DFT results

* Na2Pb(CO3)2 (space group R-3, No. 148): r2SCAN meta-GGA average net Bader charge per Na atom 0.89 e, average net Bader charge per Pb atom 1.52 e, average net Bader charge per C atom 2.34 e, average net Bader charge per O atom -1.33 e
* ScH2Br3 (space group P63/mmc): r2SCAN+rVV10 shifted to the HSE06 gap lowest photon energy with direct absorption coefficient α_dir ≥ 1 μm⁻¹ 3.49 eV, calculated excess of the optical onset over the energy gap 0.48 eV, lowest photon energy with direct absorption coefficient α_dir ≥ 10 μm⁻¹ 3.84 eV, absorption coefficient at 589 nm from direct transitions 0.00 per μm, limiting efficiency of a 0.5-micrometre-thick solar cell based on the direct absorption spectrum 1.1 %
* YZr (space group Pmmn, No. 59): r2SCAN meta-GGA Zr–Zr nearest-neighbor distance 3.14 angstrom, Y–Y nearest-neighbor distance 3.35 angstrom
* MoPd6Al (space group P4/mmm, No. 123): r2SCAN meta-GGA mean atomic volume 14.7 Å³/atom